Calculated properties

A neutral Cu interstitial in tetragonal CuKO [I4/mmm] (36-atom supercell) was studied in PBE+rVV10L, where its total magnetization of the cell equals 1 μB and its maximum site-projected spin moment equals 0.162 μB.
the hexagonal BNb₂P(11-20) surface [P6₃/mmc] (d_slab = 6.7 Å) was studied in GGA-PBE, where its E_vac − EF equals 4.16 eV.
rhombohedral B₂K₂O₆Zr [R-3m] was studied in MACE-MPA-0 (machine-learned potential), where its ΔEf equals -2.75 eV per atom.
cubic CrO₄Re [P-43m] was studied in PET-OMat-S (machine-learned potential), where its polycrystalline longitudinal elastic wave velocity vl equals 3.129 km s⁻¹, its transverse elastic wave velocity in the polycrystal equals 1.825 km s⁻¹ and its Debye temperature from elastic wave velocities equals 246.1 K.
the monoclinic BiSSbTe₂(010) surface [Pm] (d_slab = 14.7 Å) was studied in DFT-LDA, where its ionization potential equals 4.96 eV.
As replacing Si (next to 3 Pb and 1 Si) in rhombohedral PbSi₃ [R3m] (As doping level: 8.33%) was studied in GGA-PBEsol, where its near-Fermi-level density of states (DOS, window half-width ≈ 0.4 eV) equals 0.234 states/eV per atom.
Within GGA-PBE, orthorhombic GeHf₂O₈Sn [Immm] is found to have a ΔEf of -2.55 eV per atom.
Within GGA-PBE, Ge replacing Al (site 2 of 2) in alpha-lithium aluminum hexahydride (1 in every 4 substituted) is found to have a total magnetization of the cell of 0.980 μB and a maximum site-projected spin moment of 0.074 μB.
the orthorhombic CN₂Ta₃(010) surface [Ama2] (d_slab = 9.1 Å) was studied in PET-OMat-S (machine-learned potential), where its surface energy equals 3.00 J m⁻².
A 2D sheet of monoclinic Mo₃SeTe₇W [Pm] (1 monolayer) was studied in vdW-DF-cx (remark: doubtful), where its E_vac − EF equals 4.57 eV.
Experimentally, bulk ZnS (2H, P63mc) has a band gap of 3.91 eV (2 K, gap at Gamma). the 2H-zinc sulfide(11-20) surface (d_slab = 11.3 Å) was studied in HSE06@PBE, where its calculated minimum vertical band gap equals 3.787 eV.
Within DFT-LDA, Bi replacing Te (next to 3 Ta) in trigonal Se₂TaTe₂W [P3m1] (1 in every 8 substituted) (remark: doubtful: the average over energy may be far from the value at the Fermi level itself, and can even change the other way) is found to have a near-Fermi-level density of states (DOS, window half-width ≈ 0.4 eV) of 0.362 states/eV per atom.
Within GGA-PBE, In replacing Mg in tetragonal AgMg₂ [I4/mmm] (1 in every 18 substituted) (remark: doubtful: it includes the strain energy of another functional's geometry) is found to have a substitution energy of 0.19 eV.
Mn replacing Ta in tetragonal AsSiTa [P4/nmm] (1 in every 8 substituted) was studied in TPSS (remark: doubtful: it includes the strain energy of another functional's geometry), where its substitution energy equals 1.53 eV.
Within r²SCAN, orthorhombic PtSi₂Zr [Pmn2₁] is found to have a ΔEf of -0.73 eV per atom.
Within GGA-PBE, neutral interstitial Li in rhombohedral AlN₅Sc₄ [R-3m] (40-atom supercell, elemental reference states) is found to have a formation energy of 1.96 eV.
Al4Sb3N [P-43m] was studied in GGA-PBEsol, where its ΔEf equals -0.14 eV per atom.
cubic Br₆CaCsRbZn [F-43m] was studied in SCAN, where its electron effective mass m* equals 0.35 m_0.
A 2D sheet of Ge₃S₇Se₃Sn₂ was studied in GGA-PBE (remark: doubtful: it includes the strain energy of another functional's geometry), where its alloy formation energy referenced to the corresponding Sn₅S₇Se₃ and Ge₅S₇Se₃ sheets equals 18.55 meV/atom.
Within SevenNet-l3i5 (machine-learned potential), PtNiCuAl3 [P4mm] is found to have a V/N of 13.4 Å^3/atom.
tetragonal C₃Nb₂Ta [I4/mmm] was studied in GGA-PBEsol, where its V/N equals 11.0 Å^3/atom.
Within GGA-PBE, F replacing O (2-fold site) in Ruddlesden-Popper barium orthoplumbate [I4/mmm] (F doping level: 5%) is found to have a unit-cell edge length a of 4.391 Å, a lattice parameter c of 13.54 Å, a mean distance between the dopant and the closest atom of 2.565 Å and a ΔV/V (per-atom volumes) of 1.616 %.
Within GGA-PBE, a (110)-oriented surface of cubic niobium monoxide (NbO) [Pm-3m] (d_slab = 6.9 Å) is found to have an E_vac − EF of 3.09 eV.
Within revTPSS, Hg5STe4 [Imm2] (remark: doubtful: it includes the strain energy of another functional's geometry) is found to have a ΔEf of -0.08 eV per atom.